Computed values

Nb2Pt in I4/mcm, No. 140, -1.6% (001) biaxial strain by r2SCAN => lattice constant a 6.289 Å, lattice constant c 5.258 Å, density 12.16 g/cm³, mean distance to the nearest neighbour 2.676 Å, shortest distance from Nb to its first shell of neighbours 2.700 Å, longest distance from Nb to its first shell of neighbours 2.727 Å
LaYRu2Co2B4 in C222, +0.75% uniaxial strain along [100] by LDA => density of states within about 0.2 eV of the Fermi level 0.269 states/eV per atom